Calculated properties

crystal & symmetry & case & method & remark & result \\
\hline
Ga1 Ni2 V1 & I4/mmm, #139 & - & r2SCAN meta-GGA & the magnetic order is undecided & net moment 0.0 μB per atom \\
AgPdO2 & P2/m & - & r2SCAN meta-GGA & - & bulk modulus 135 GPa \\
β-Zr$_2$N$_2$S & - & - & r2SCAN+rVV10 & - & shear modulus 80 GPa; Young's modulus 207 GPa \\
Co3 Ru1 Sc2 & P6$_3$/mmc, #194 & - & r2SCAN meta-GGA & - & net moment 0.7 μB per atom \\
Cu7 In8 S16 Sn1 & I$\bar{4}$, #82 & - & r2SCANh & - & net moment 0.0 μB per atom \\
Hf5Zr3N2 & Ibam & - & r2SCAN meta-GGA & - & elongation of the equilibrium shape 1.03; flatness of the equilibrium shape 1.002; share of the equilibrium shape on its main form of face 42 %; mean surface energy of the equilibrium shape 1.71 J/m²; formation energy of a 5 nm particle -0.467 eV per atom; sphericity of the equilibrium shape 0.91 \\
Ca2 Cl5 Tl1 & Cmcm, #63 & - & HSE06 hybrid DFT & - & calculated band gap 5.4 eV \\
Ti2 W1 & P$\bar{3}$m1, #164 & (11$\bar{2}$0) facet & r2SCAN meta-GGA & - & surface energy 2.3 J/m² \\